formula & symmetry & case & functional & remark & result \\
\hline
a Si dangling bond (backed by two O and one Si) near the interface of SiO2 on Si(111) & - & 1.4 Å into the amorphous SiO2 from interface 1, total charge +1, reaction: Si-H + H in a bond of the channel → bare Si + H2 & DFT-r2SCAN & one path at one site in one model; the same calculation in HSE06 missed its lab check & reverse barrier 0.99 eV \\
hexafluoroacetylacetone (enol) adsorbed on GaN(0001), with OH on three in four of the top Ga atoms and H2O on the rest & - & non-dissociative adsorption, θ = 0.95 nm⁻² & r²SCAN+rVV10 & the slab has an unscreened polarization field; the surface is metastable, as it has a lower form; at best metastable, as a reacted form is lower in r2SCAN+rVV10 & shortest H···acceptor distance in an O-H···O hydrogen bond from the adsorbate 1.38 Å; largest-magnitude change in O-H bond length on adsorption (signed) 0.063 Å; largest-magnitude change in C-O bond length on adsorption (signed) -0.014 Å; largest C-C bond length change upon adsorption 0.010 Å \\
bilayer of GaSe-type GaInTe2 (Te-Ga-In-Te from the bottom) on GaSe-type GaInTe2 (Te-In-Ga-Te from the bottom) in AbbA BaaB stacking & - & registry given bottom first, anions in caps & rev-vdW-DF2 & not checked against measurements; sensitive to the choice of valence shells & vertical separation between the closest atomic planes of neighboring layers 3.408 Å \\
Ge(100)-(2×1) slab with one OH at the same end of every dimer in a row and one H at the opposite end & - & C atom (in C4H13N2Si; bonded to 3 H and N; one of 4 alike) of the adsorbed product of the step O-H* + SiH(NMe2)3 → O-SiH(NMe2)2* + HNMe2, θ = 0.78 nm⁻² & HSE06 ΔSCF on r²SCAN+rVV10 geometries & not checked against measurements; the product may have lower forms & ΔE$_B$(C 1s) relative to gas-phase 3DMAS (C bound to 3 H and N) -0.55 eV \\
AlGa$_7$As$_8$ & F-43m & substitutional Bi impurity at the Ga site, atomically ordered alloy, substitution at the 4a Wyckoff site, 4 neighbouring As atoms, average site–As distance 2.46 Å & DD-RSH-CAM & spin-orbit coupling matters here, and is left out & E(2+/1+) - E$_{VBM}$ 0.47 eV; E$_{CBM}$ - E(2+/1+) 1.24 eV; E(1+/0) - E$_{VBM}$ 0.93 eV; E$_{CBM}$ - E(1+/0) 0.78 eV \\
amorphous In-Zn oxide (In:Zn = 1:2) & - & O atom (bonded to 1 In and 3 Zn at 1.90 to 2.26 Å), defect-free, quenched sample 6 & LAK on r²SCAN geometries & such values missed their lab check; a learned potential made the glass & C_Q(¹⁷O) -2.01 MHz \\
clean (100) facet of the cubic polymorph of TaN (distorted structure) & - & C atom (bonded to 3 H and C; one of 2 alike) of intact adsorbed AlMe2(OiPr), θ = 0.65 nm⁻² & r²SCAN+rVV10 & the thin slab distorts; the surface is metastable, as it has a lower form & bonded C–H distance 1.09 Å; d_C-C 1.52 Å; height z (z = 0 at the top heavy atom of the adsorbate-free surface) 3.2 Å \\
reaction Ru(acac)3(g) + 1/2 H2(g) → Ru(s) + Hacac(g) + 2 CH2CO(g) + 5/2 C2H4(g) + CO2(g) & - & Hacac: acetylacetone (enol), acac: acetylacetonate & r²SCAN+rVV10//rev-vdW-DF2 & this method missed its lab check, putting depositions too far uphill & ΔE$_{el}$ for the reaction 4.55 eV; reaction Gibbs energy at 200 °C with all gaseous species at partial pressures of 1 bar 0.14 eV; reaction Gibbs energy at 300 °C with all gaseous species at partial pressures of 1 bar -0.70 eV; reaction Gibbs energy at 400 °C with all gaseous species at partial pressures of 1 bar -1.52 eV \\
polar orthorhombic hafnium dioxide & Pca2$_1$ & substitutional In impurity at the Hf site, N↑ − N↓ equivalent to 1 μB at q = -2 and 0 μB at q = -3 & DD-r²SCAN & one charge is never the lowest (negative U); the same atoms are lower as another defect & generalized coordinate change ΔQ, charge states -2/-3 5.71 amu^½ Å; maximum atomic displacement between charge states -2 and -3 0.50 Å \\
monoclinic zirconium oxide & - & substitutional Ag impurity at the Zr site, N↑ − N↓ equivalent to 0 μB at q = -1 and 1 μB at q = -2 & DFT-HSE06 & such values missed their lab check & photoluminescence linewidth at 0 K for recombination of a conduction-band electron with the defect in charge state -1 0.54 eV \\
α-quartz silicon(IV) oxide & - & interstitial Li atom adjacent to a substitutional Al impurity at the Si site, charge +1, spin 1/2, about C1 symmetry, nucleus: Si with 4 O at 1.59 to 1.69 Å, 1.69 Å from the atom with the most spin & DFT-HSE06 & HSE06, which gave the structure, may spread the hole too far & atomic spin population (Voronoi partitioning) -0.015 electrons; atomic s spin population ρ$_s$ (PAW sphere) -0.004 electrons; p-projected spin magnetization within the atom's PAW sphere -0.010 electrons; d-projected spin magnetization within the atom's PAW sphere -0.005 electrons \\
amorphous In-Ga oxide (In:Ga = 2:1) & - & O atom (neighbours Ga at 1.98 Å (which has 6 O), In at 2.10 Å (6 O), In at 2.14 Å (6 O)), defect-free, quenched sample 2, 1 eV broadening, energy scale calibrated to ZnO's measured peak & LAK with a full core hole on r²SCAN geometries & such values missed their lab check; a learned potential made the glass & O K-edge XANES onset energy at σ = 0.25 Mb 531.02 eV; center of mass of the O K-edge XAS spectrum between 528 and 548 eV 538.37 eV; energy position of peak 1 of 4 in the O K-edge X-ray absorption near-edge structure 533.7 eV; energy position of oxygen K-edge XANES peak 2 of 4 537.4 eV; O K-edge absorption peak energy (3rd of 4 peaks) 540.0 eV; oxygen K-edge absorption peak energy (4th of 4 peaks) 545.6 eV \\
RhSi & Pnma & Zr on Rh's site & optB86b-vdW on r²SCAN geometries & not checked against measurements; may not be converged with the cell's size & solution energy of Zr relative to bulk Zr and bulk Rh 1.50 eV \\
the reactant complex of the gas-phase insertion Mo((CH3)3CN)2Cl2 + SiCl2 → Mo((CH3)3CN)2(SiCl3)Cl & - & singlet & PBE0-D3(BJ)//ωB97X-D3(BJ) & not checked against measurements & relative enthalpy at 298 K (vs. separated reactants) -50.2 kJ mol⁻¹ \\
slab model of the orthorhombic Pca21 ZrO$_2$ (100) surface (free-standing, 6 cation layers) & - & polar axis c, 1×2 cell, bare, 1 Nb for Zr and 1 N for O per 51 Å² cell, dopants in the second cation layer & r²SCAN+rVV10 & not checked against measurements & mean effective co-ordination number of niobium 4.2; average length of the bonds formed by niobium 1.933 Å; average Bader charge of Nb 2.70 e; mean cation-only coordination number of N 4; average length of the bonds formed by nitrogen 2.180 Å; average Bader charge of N -1.54 e \\
zinc-doped Hf$_{0.5}$Zr$_{0.5}$O$_2$ in the polar Pca2_1 phase, Zn on 3.12% of cation sites with compensating V_O on 1.56% of O sites & - & (001)-oriented film at +2% epitaxial strain, biaxial, one Zr$_{16}$Hf$_{15}$ZnO$_{63}$ special quasirandom structure, uniform switching in which polar layers become spacers and vice versa & DFT-r2SCAN & not checked against measurements & energy barrier for polarization reversal 12.0 meV per formula unit; energy of the switched state relative to the initial state, with the dopant sites unchanged 9.5 meV per formula unit; spontaneous polarisation along c, taken as half the switched charge 39.4 μC/cm² \\